First-principles data

DFT-PBEsol run on SrRuTeO6 [P312, No. 149] finished: net spin moment = 0.22 μB per atom
DFT-r2SCAN run on Ba2CaSb2 [P-3m1, No. 164] finished: electron band mass = 0.40 m₀
rSCAN run on Mo2WRu4Co [C2/m, No. 12] finished: DOS within ~0.2 eV of EF = 0.829 states/eV per atom
DFT-HSE06 run on MgSn2I6 [C2/m], on the lattice of MgGe2I6 finished: theoretical min. direct gap = 2.542 eV